OAc⁻ formation via the gas-phase ion-pair process Ru(OAc) + e → OAc⁻ + Ru⁺ + e by B2GP-PLYP-D3(BJ)//ωB97X-D3(BJ) (remark: not checked against measurements; an atom's spin-orbit lowering may be too small) → thermochemical threshold at 0 K 7.60 eV
IGZO (R3m), Sn_Ga, ordered model, charge +1, no free-carrier scattering, 1e20 defects/cm³, averaged over directions by PBEsol (partly with r²SCAN force constants) + T-matrix and Boltzmann transport (remark: the same calculation in r2SCAN missed its lab check on dopants that give free carriers; the real, disordered material conducts heat much less well) → κ_lat at 300 K with the defects modeled as pure mass disorder 22.4 W/(m K)
transfer of one hydrogen atom from adsorbed Mo(NH3)(OH) to the Mo/N-terminated β-Mo2N(001) surface to leave adsorbed MoO(NH3) by harmonic transition-state theory on optB88-vdW//rev-vdW-DF2 (remark: the same calculation in rev-vdW-DF2 missed its lab check on barriers) → log10(k_f/s⁻¹) at 200 °C 3.7, log10(k_f/s⁻¹) at 300 °C 5.3, log10(k_f/s⁻¹) at 400 °C 6.5, log10 of the reverse rate constant in s⁻¹ at 300 °C, per site at unit coverages -1.9
zinc monoxide, H_i–N_O complex, charge +1, spin 1/2, about Cs symmetry, nucleus: O with 4 Zn at 1.96 to 1.98 Å, 3.22 Å from the atom with the most spin, mean of 2 alike by r²SCAN on HSE06 geometries → C_Q(¹⁷O) -0.59 MHz, spin density integrated over the atom's Voronoi cell 0.031 electrons
clean (110) facet of W, reaction Mo(NtBu)2(NMe2)2 → Mo(NtBu)2(NMe2)* + NMe2* (Mo(NtBu)2(NMe2)2 = bis(tert-butylimido)bis(dimethylamido)molybdenum) at a full inhibitor layer of butanal (bound by butanal → C4H7O* + ½ H2; 4.0 per nm²), 1.48 nm² cell by rev-vdW-DF2//r²SCAN+rVV10 (remark: not checked against measurements; a structure isn't fully relaxed; from a constrained structure, not a true saddle; the inhibitors move aside, over an unknown barrier) → E_TS relative to the separated reactants 4.23 eV, surface reaction barrier starting from the adsorbed state 4.79 eV, inhibitor-induced shift in transition-state energy (inhibited minus uninhibited surface, each at its best site) 8.98 eV
added Mg atom in a-Si:H (H content 10 at.%), charge 0, mean over cells by r2SCAN (remark: a learned potential made the glass; a saddle is unconfirmed; charge or spin leaves the guest in some cells) → total magnetic moment at the transition state of migration 0 Bohr magnetons, nearest-neighbour distance of Mg at the migration saddle point 2.43 Å, elastic strain energy of the glass network at the migration transition state 1.64 eV
4H-carborundum (P63mc), Mo_i, net spin 2 μB at charge +2 and 1 μB at charge +1 by DD-r²SCAN (remark: the spin is unsure; such values missed their lab check) → energy released on relaxing charge state +2 from the equilibrium geometry of charge state +1 to its own 0.30 eV, Huang–Rhys factor for lattice relaxation after the charge-state change +1 → +2, evaluated in charge state +2 3.9, 1D effective phonon energy ħΩ, charge +2, +2/+1 CCD 68 meV, energy released on relaxing charge state +1 from the equilibrium geometry of charge state +2 to its own 0.31 eV, Huang–Rhys factor for lattice relaxation after the charge-state change +2 → +1, evaluated in charge state +1 3.9, 1D effective phonon energy ħΩ, charge +1, +2/+1 CCD 69 meV
thermal-mode ALD of Mo3Si, step 1 MoF5, step 2 SiH3N(CH3)2, on the Si-terminated Mo3Si(110) growth surface, doses: 10 Pa for 2 s then 100 Pa for 10 s, with 5 s purges by a mean-field microkinetic model on optB88-vdW//rev-vdW-DF2 (worse than guessing on published processes) (remark: this model missed its lab check; growth from the precursor alone may be false; some by-products' volatility is assumed; saturation is unsure, as dense layers rebuild the surface; self-limited growth, off the film's composition, with solid C favoured; the amount may depend on the film's assumed reach; the outcome rests on a by-product's vapour pressure, which is very unsure) → net Mo deposition per ALD cycle at 200 °C 17 atoms/nm², net Si deposition per ALD cycle at 200 °C 33 atoms/nm²
gaseous Al(C8H13O3)3 (C8H13O3 has SMILES CC([O-])=CC(=O)OC(C)(C)C), from the crystal with space group P21/c, 4 formula units per primitive cell by rev-vdW-DF2 → dipole moment magnitude 3.36 D, mean Al–O bond distance 1.895 Å
reaction Ni(tmeda)Cl* + AlH(CH3)2Cl* → NiH(tmeda)Cl* + Al(CH3)2Cl* on Al/Ni-terminated NiAl(110), tmeda: tetramethylethylenediamine by RPBE//rev-vdW-DF2 (remark: this method puts whole depositions too far uphill) → reaction energy with each species adsorbed separately -0.73 eV
gas-phase abstraction from GeCl2 by atomic hydrogen to form GeCl and HCl by PBE0-D3(BJ)//ωB97X-D3(BJ) (remark: the same calculation in ωB97M-V missed its lab check on activation energies; the saddle lies below the separated products) → activation enthalpy at 298 K relative to the separated reactants on the doublet surface -22.7 kJ mol⁻¹
parallel-stacked PtSe2 (top)/SnS2 (bottom) bilayer in the AbC BcA configuration, sites lettered from the bottom, anions in capitals, strained to a common lattice by HSE06-D3(BJ) on r²SCAN+rVV10 geometries (remark: not checked against measurements) → potential step (top vacuum minus bottom vacuum) 1.4 mV
amorphous oxide with a metal composition of In:Ga:Zn = 1:3:6, O atom (neighbours Ga at 1.86 Å (which has 3 O), Zn at 2.02 Å (4 O), Zn at 2.10 Å (4 O), Zn at 2.16 Å (5 O); 3.2 Å from the defect) at an O vacancy (charge +1; the missing O was bonded to 1 Ga and 2 Zn; nearest metals Zn at 1.6 Å, Ga at 1.8 Å, Zn at 2.4 Å, Zn at 2.6 Å and Ga at 2.8 Å) by HSE06 on r²SCAN geometries (remark: not checked against measurements; a learned potential made the glass; this form is never the stable one in HSE06) → Fermi contact coupling A_iso of ¹⁷O -28.0 MHz, oxygen-17 principal hyperfine parameter A of smallest magnitude -16.2 MHz, oxygen-17 principal hyperfine parameter A of intermediate magnitude -16.6 MHz, oxygen-17 principal hyperfine parameter A of largest magnitude -51.0 MHz
beta-trisilicon tetranitride, O_N, 2c (on the threefold axis) N site, charge +1, no free-carrier scattering, 1e20 defects/cm³ by HSE06 (partly with r²SCAN force constants) + T-matrix and Boltzmann transport (remark: the same calculation in r2SCAN missed its lab check on dopants that give free carriers; the defect's scattering is probably a little low; this method makes the pure crystal's conductivity far too high) → mean defect scattering rate of 2 THz phonons 0.020 ns⁻¹, mean defect scattering rate of 3 THz phonons 0.34 ns⁻¹, mean defect scattering rate of 4 THz phonons 0.31 ns⁻¹, mean defect scattering rate of 6 THz phonons 3.9 ns⁻¹, mean defect scattering rate of 8 THz phonons 14 ns⁻¹, mean defect scattering rate of 12 THz phonons 21 ns⁻¹
gas-phase dissociative ionization e⁻ + Ir(hfac)(cod) → Ir(hfac) + cod⁺ + 2 e⁻, cod: 1,5-cyclooctadiene, hfac: hexafluoroacetylacetonato by r²SCAN-D4//ωB97X-D3(BJ) (remark: not checked against measurements) → thermochemical threshold at 0 K 13.53 eV
gas-phase reaction e + MoF(NH2) → NH2⁺ + MoF + 2e by PBE0-D3(BJ)//ωB97X-D3(BJ) (remark: not checked against measurements) → thermochemical threshold at 0 K 14.52 eV